Computed values

Fe(111) surface (Fm-3m, no. 225), 7.9 Å slab | PBEsol (remark: doubtful) | density of electronic states g(E) within roughly 0.2 eV on either side of the Fermi level 2.291 states/eV per atom